crystal  symmetry  theory  volume [Å³ per atom]
CdGa4Sb4S  I-4  r2SCAN  28.1